DFT results

cubic NbAs2 (space group Pa-3) was studied in DFT (PBEsol), where its density of states within about 0.4 eV of the Fermi level equals 1.209 states/eV per atom.
Within WC, trigonal Fe3Co4Ni2Si3 (space group P-3m1) (remark: doubtful: the average over energy may be far from the value at the Fermi level itself, and can even change the other way) is found to have a density of states within about 0.4 eV of the Fermi level of 0.917 states/eV per atom.
trigonal Sn3ReS6Se2 (space group P3m1) was studied in vdW-DF, where its density of states within about 0.4 eV of the Fermi level equals 0.260 states/eV per atom.
epsilon-AuSn2 (-1.5% isotropic strain within the (001) plane) was studied in DFT (PBE), where its density of states within about 0.4 eV of the Fermi level equals 0.412 states/eV per atom, its energy relative to the unstrained cell equals 4.114 meV/atom and its mean in-plane stress, positive in tension equals -1.651 GPa.
AuCuSn2 (space group P3m1) (-1.2% biaxial strain in the (0001) plane) was studied in DFT (PBE), where its density of states within about 0.4 eV of the Fermi level equals 0.344 states/eV per atom, its energy relative to the unstrained cell equals 3.030 meV/atom and its mean in-plane stress, positive in tension equals -1.825 GPa.
Within DFT (PBE), Ta5Nb5Ge6 (space group Cm) is found to have a density of states within about 0.4 eV of the Fermi level of 0.392 states/eV per atom.
trigonal ordered W0.5Mo0.5N (space group P3m1) ((0001)-plane biaxial strain: +3%, cell clamped out of plane) was studied in DFT (r2SCAN), where its density of states within about 0.4 eV of the Fermi level equals 0.396 states/eV per atom and its mean in-plane stress, positive in tension equals 22.84 GPa.
NbS2 (space group Pa-3) (at 8 GPa) was studied in PBE+D3(BJ), where its density of states within about 0.4 eV of the Fermi level equals 0.850 states/eV per atom and its enthalpy relative to the trigonal prismatic (2H) structure equals 392.8 meV/atom.
rhombohedral Ta3Ti2V2C7 (space group R-3m) (+1.5% isotropic strain within the (11-20) plane) was studied in DFT (PBE), where its density of states within about 0.4 eV of the Fermi level equals 0.362 states/eV per atom.
Within DFT (PBEsol), hexagonal Zr10Al3Sb3 (space group P-62m) is found to have a density of states within about 0.4 eV of the Fermi level of 0.655 states/eV per atom.
ZrCuAl4 (space group Cmme) was studied in DFT (LDA), where its density of states within about 0.4 eV of the Fermi level equals 0.546 states/eV per atom.
trigonal CuGaO2 (space group P3m1) (+1% isotropic strain within the (0001) plane) was studied in DFT (LDA), where its density of states within about 0.4 eV of the Fermi level equals 0.408 states/eV per atom and its largest spin moment on one atom equals 0.000 μB.